When thermal ALD of NiSi on Ni/Si-terminated NiSi(111) from Ni(EtCp)2, then SiH2Cl2 (doses: 10 Pa for 2 s then 100 Pa for 10 s, with 5 s purges) is calculated with a mean-field microkinetic model on rev-vdW-DF2 (worse than guessing on published processes) (remark: this model missed its lab check; growth from the precursor alone may be false; the model has no sink for the precursor's carbon, so any that stays limits growth; no growth of NiSi; that may be false, as this functional puts deposition too far uphill), the net growth per cycle (GPC) of Ni at 100 °C is 0.00 atoms/nm² and the net growth per cycle (GPC) of Si at 100 °C is 0.00 atoms/nm².